Simulation summary

Ti2NbWN2 in P4mm | TM | mean atomic volume: 12.3 A^3/atom
CaHgAs in P-1 | PBEsol | mean atomic volume: 24.9 A^3/atom